Simulation summary

1. RbAg<sub>2</sub>PSeS<sub>3</sub> (space group Cm, monoclinic): DFT-r2SCAN mean net atomic charge of Rb from Bader analysis 0.81 e, mean net atomic charge of Ag from Bader analysis 0.42 e, mean net atomic charge of P from Bader analysis 1.29 e, mean net atomic charge of Se from Bader analysis -0.53 e, mean net atomic charge of S from Bader analysis -0.81 e
2. CaAuZnAl2 (space group Imm2): DFT-r2SCAN R at λ = 450 nm 55 %, R at λ = 550 nm 60 %, R at λ = 633 nm 64 %, R at λ = 650 nm 64 %
3. C18H18Cl2N2O2 (space group P-1): r²SCAN+rVV10 N 2p orbital occupancy per atom 4.0, N 2p-band center vs. VBM (occupied states) -6.27 eV, Cl 3p orbital occupancy per atom 5.1, Cl 3p-band center vs. VBM (occupied states) -4.08 eV
4. Ag8SeS2 (space group C2/m): DFT-r2SCAN R at λ = 450 nm 33 %, R at λ = 550 nm 36 %, R at λ = 633 nm 38 %, R at λ = 650 nm 38 %